| Formula | Case | Theory | Largest fluorine–hafnium–nitrogen bond angle [degrees] |
|---|---|---|---|
| gaseous HfF4(NCMe)⁻ | doublet, anion of: (acetonitrile)tetrafluorohafnium | ωB97X-D3(BJ) | 123 |